Simulation summary

With DFT-PBEsol, we obtain for As_Al in cubic aluminum phosphide (charge +2) an on-site IFC of As (isotropic) of 12.4 eV/Å².
Calculations on the gas-phase ion-pair formation e⁻ + RhMe(CO)3 → RhMe(CO)2⁻ + CO⁺ + e⁻ with B2GP-PLYP-D3(BJ)//ωB97X-D3(BJ) (remark: not checked against measurements) yield a thermochemical threshold Eth(0 K) of 14.08 eV.
Calculations on an unsupported 6-cation-layer Hf₀.₅Zr₀.₅O₂ (110) slab cleaved from the tetragonal P42/nmc phase (indexed on a 3.6 × 3.6 × 5.2 Å cell, Hf and Zr in alternate planes, with 1 × (O added as a peroxide) on each face per 26 Å² cell) with r2SCAN+rVV10 (remark: not checked against measurements; it may have no barrier to the lower form; only metastable) yield a surface energy σ (mean of both faces, relative to the crystal and free O2 at 0 K) of 2.0 J m-2, a ΔE vs. bulk m-phase (P21/c) and free O₂ at 0 K of 650.9 meV per cation, a ΔE_rxn for bare film + O₂ → surface peroxide, per O added (negative if exothermic) of -0.253 eV, an energy relative to the most stable structure found for this film of 99 meV per cation, an abs(E_vac(top face) − E_vac(bottom face)) of 0.08 eV and an IP − IP_bare (each from the bulk valence band edge and averaged over both faces) of -0.21 eV.
With ωB97M-V//ωB97X-D3(BJ), we obtain for gaseous Se(iPr)2 (name: diisopropylselenium) a vertical ionization energy of 7.92 eV.
With HSE06 on r2SCAN geometries, we obtain for an O atom (bonded to 1 In and 3 Zn; 2.88 Å from the defect) at an O vacancy (charge +2; the missing O was bonded to 1 In, 1 Ga and 1 Zn; nearest metals Zn at 2.2 Å, Ga at 2.5 Å, In at 2.7 Å, Ga at 3.2 Å and In at 3.4 Å) in amorphous InGaZnO4 (cooled at 3 K/ps) (remark: such values missed their lab check; a learned potential made the glass) a ¹⁷O quadrupolar coupling constant C_Q of -2.72 MHz.
Calculations on an O atom (bonded to 1 In and 3 Zn at 1.98 to 2.16 Å) in amorphous In-Zn mixed oxide with a molar In-to-Zn ratio of 1:1 (defect-free, quenched sample 3) with LAK on r2SCAN geometries (remark: such values missed their lab check; a learned potential made the glass; the sign means little, as η is near 1) yield a ¹⁷O quadrupolar coupling constant C_Q of -1.96 MHz.
With scalar-relativistic Hartree-Fock, we obtain for a pair of neutral Na and As atoms in vacuum (lowest electronic state found, head-on collision, by centre-of-mass energy) (remark: not checked against measurements) a classical turning point at 1000 eV of 0.4491 Å and a classical turning point at 3000 eV of 0.296 Å.
With detailed balance with unit sticking on r2SCAN+rVV10//rev-vdW-DF2, we obtain for IrF₃* on Al/Ir-terminated IrAl(110) (remark: the same calculation in rev-vdW-DF2 missed its lab check on binding energies) a log₁₀ of the desorption rate coefficient in s⁻¹ at 200 °C of -39.2, a log₁₀ of the desorption rate coefficient in s⁻¹ at 300 °C of -29.1 and a log₁₀ of the desorption rate coefficient in s⁻¹ at 400 °C of -22.1.
Calculations on wurtzite ZnO containing 25 at.% calcium relative to total cations ((0001) film at -3% biaxial strain, one quasi-random Zn36Ca12O48 cell, single domain) with r2SCAN+rVV10 (remark: not checked against measurements) yield a piezoelectric coefficient e33 of 1.26 C/m², a piezoelectric coefficient e31 of -0.72 C/m², a piezoelectric coefficient e15 of -0.66 C/m² and a piezoelectric modulus e31,f of a laterally clamped film of -1.44 C/m².
With r2SCAN+rVV10, we obtain for Ir_2 on α-cristobalite SiO₂(101) with 4.9 F/nm² (lowest heaped or upright form) a minimum Ir-Ir interatomic distance in the cluster of 2.20 Å, a d_min to surface O of 2.35 Å, a Bader charge transfer from the cluster to the support (positive when the cluster loses electrons) of 0.04 e, a μ_spin(cluster), Hirshfeld of 3.9 μB and a cluster/support interaction energy with the isolated cluster kept at its adsorbed geometry (positive for attraction) of 0.74 eV.
Calculations on the initial uptake of MoCl5 after the inhibitor 3-hexyne (100 Pa; a layer with a one-molecule gap in each cell wherever it stays) on bare Mo(110) versus methylated amorphous SiO2 (a model of SiOCH), with 2.8 Si-CH3 and 1.4 OH per nm² (precursor at 10 Pa) with transition-state theory on r2SCAN+rVV10 (no better than guessing on published processes) (remark: this method missed its lab check on sticking probabilities; first steps on ideal surfaces, not a film's selectivity; one patch of a glass that a learned potential made; the slab may have a lower form; this approach missed its lab check on selectivity; uptake on Mo(110) may be too high) yield a log10(R_Mo(110)/R_SiOCH) for uptake at 250 °C of 3.3, a log10(R_Mo(110)/R_SiOCH) for uptake at 400 °C of 3.7 and a log10(R_Mo(110)/R_SiOCH) for uptake at 550 °C of 3.9.
Calculations on gaseous TeH(NMe2) (name: (dimethylamido)hydridotellurium) with ωB97X-D3(BJ) yield a zero-point energy of 2.434 eV.
With r2SCAN+rVV10, we obtain for the reaction SiCl2(g) + Cl* → SiCl3* (insertion in a surface bond) at a surface Si atom on chlorine-covered silicon (111) surface (1.15 nm² cell) a zero-point vibrational energy (ZPVE) correction to the barrier height, measured from the adsorbed state of 0.01 eV, a ZPE(TS) − ZPE(separated reactants) of 0.02 eV, a change in the pre-reaction adsorption energy on including ZPE of 0.01 eV and a ZPE correction to the reaction energy, separated reactants → product of 0.06 eV.
With rev-vdW-DF2//r2SCAN+rVV10, we obtain for the reaction SiHCl3(g) → SiHCl2* + Cl* (dissociative adsorption) at the two atoms of one dimer (bare Si and bare Si) on otherwise H-covered Si(001)-2×1, with one As atom just under the site (2.36 nm² cell) (remark: not checked against measurements) an adsorption energy of the reactant before it reacts (negative values mean binding) of -0.39 eV and an energy of the product relative to the separated reactants of -1.54 eV.
With DFT-r2SCAN, we obtain for S at the Σ9 (111)/(-1-15)[1-10] asymmetric tilt grain boundary in fcc Cu (most stable site, one solute atom per 1.00 nm²) a shortest S-Cu distance from the solute of 2.37 Å, a QTAIM charge of the S solute of -0.77 e and a V_Voronoi of the S solute of 11.8 Å3.
With ωB97M-V/C-PCM//B3LYP-D4, we obtain for Ge(OH)₃–SiH₃ + H2O (aqueous Ge–Si cleavage, SiGe cluster model) (3 further explicit waters, in pure water, associative path) (remark: this method missed its lab check; ωB97M-V's barriers for Ge and SiGe are far above those from measured etch rates) an activation free energy at 25 °C (largest rise from the reactants or any earlier minimum) of 182.3 kJ/mol and a log10 k (Eyring, per bond, k in s⁻¹, 25 °C, pure water) of -19.1.
Calculations on an isolated pair of neutral Be and Mg atoms (lowest electronic state found) with scalar-relativistic r2SCAN yield an energy of the highest occupied orbital at an internuclear distance of 0.25 Å of -6.33 eV, an energy of the highest occupied orbital at an internuclear distance of 0.3 Å of -6.57 eV, an energy of the highest occupied orbital at an internuclear distance of 0.35 Å of -4.74 eV, an energy of the highest occupied orbital at an internuclear distance of 0.4 Å of -4.50 eV, an energy of the highest occupied orbital at an internuclear distance of 0.45 Å of -4.54 eV and an energy of the highest occupied orbital at an internuclear distance of 0.5 Å of -4.57 eV.
Calculations on tantalum at a Σ5 (001) twist boundary in body-centered cubic molybdenum (substituting for Mo, 2.01 solute atoms per nm²) with DFT-r2SCAN yield a shortest Ta–Mo interatomic distance of 2.72 Å, a QTAIM (Bader) atomic charge of the Ta solute of 0.72 e and an increase in normal expansion over the pure, solute-free grain boundary of 0.05 Å.
Calculations on Mg on C's site in C (space group Fd-3m) (charge -2) with r2SCAN + T-matrix (remark: not checked against measurements) yield a resonant frequency of phonon–defect scattering of 9.5 THz.
Calculations on the gas-phase reaction WO2Et2 → WO2Et + Et with a collision-limit estimate on r2SCAN-D4//PBE0-D3(BJ) (remark: not checked against measurements) yield an upper bound on log10(k∞/s⁻¹) at 200 °C of -12.7, an upper bound on log10(k∞/s⁻¹) at 300 °C of -7.1 and an upper bound on log10(k∞/s⁻¹) at 400 °C of -3.2.
Calculations on *AlFI₂ → *AlFI + *I on the Al/Co-terminated CoAl(110) facet with harmonic transition-state theory on RPBE//rev-vdW-DF2 (remark: a bond is so stretched that an adsorbate may be little more than its pieces) yield a log10(k_rev/s⁻¹) at 300 °C, per site at unit coverages of 6.8.
With transition-state theory on rev-vdW-DF2//r2SCAN+rVV10, we obtain for the reaction HfCp(NMe2)3 → C11H22HfN3* + H* (by C-H scission; HfCp(NMe2)3 = (cyclopentadienyl)tris(dimethylamido)hafnium) at a full inhibitor layer of trichloro(propyl)silane (bound by Si(nPr)Cl3 → SiC3H7* + 3 Cl*; 1.3 per nm²) on clean W(110) (1.48 nm² cell, gas at 10 Pa) (remark: not checked against measurements; the inhibitors move aside, over an unknown barrier; with estimated vibrations) an Arrhenius activation energy for reaction from the adsorbed state (250 °C) of 0.57 eV, a decadic logarithm of the rate coefficient in s⁻¹ for reaction out of the adsorbed state at 250 °C of 7.6, a base-10 logarithm of the reverse rate coefficient in s⁻¹ at 250 °C of 3.1 and a log10 γ (γ = reaction probability per collision) at 250 °C of -7.8.
With ωB97M(2)//PBE0-D3(BJ), we obtain for the gas-phase reaction Ta(tBu)F4 → TaF4 + tBu a ΔH_diss(298 K) of the bond of 261.5 kJ/mol.
Calculations on an O atom (bonded to 2 In, 1 Ga and 1 Zn; 3.04 Å from the defect) at an O vacancy (charge 0; the missing O was bonded to 2 In and 1 Zn; nearest metals In at 1.4 Å, In at 2.1 Å, Zn at 2.2 Å, In at 3.2 Å and Zn at 3.3 Å) in a-InGaZnO (In:Ga:Zn = 5:1:3) with DFT-r2SCAN (remark: such values missed their lab check; a learned potential made the glass) yield a ¹⁷O quadrupolar coupling constant C_Q of 2.01 MHz and an EFG tensor asymmetry of 0.77.